Zn₅Be₄Fe₃Si₆O₂₄ in #1 | r2SCAN+U, at 300 K with vibrations | volume at 300 K with vibrations by r2SCAN+U 11.26 Å³ per atom